{"formula": "amorphous HfO₂ film surface with an areal OH density of 6.7/nm²", "case": "reaction [C3H4F3S]* + HfCl4 → Cl* + [C3H4F3S]HfCl3 at a full inhibitor layer of CF3C2H4SH (bound by CF3C2H4SH + OH* → C3H4SF3* + H2O; 3.3 per nm²), less one molecule per cell,, 1.19 nm² supercell, gas pressure 10 Pa", "xc": "transition-state theory on optB88-vdW//r2SCAN+rVV10", "remark": "not checked against measurements; from a constrained structure, not a true saddle; one patch of a glass that a learned potential made; the constraint may raise the top; the products lie above the transition state; with estimated vibrations", "log10 of the rate constant from the adsorbed state in s⁻¹ at 250 °C": -2.5}